Simulation summary

crystal	symmetry	case	functional	near-Fermi-level density of states (DOS, window half-width ≈ 0.4 eV) [states/eV per atom]
MgNiSi	Pnma	-	rMS-RPBEl	0.354
TaGe2	P3212	In substitutional on Ge, 1 in every 18 substituted	DFT-r2SCAN	0.299